r²SCAN predicts that Au2Ag7PdSn2 (Cm) (remark: doubtful: it includes the strain energy of another functional's geometry) has a ΔH_mix relative to AuAg4Sn (Amm2) and AuPd4Sn (Amm2) of -19.48 meV atom⁻¹.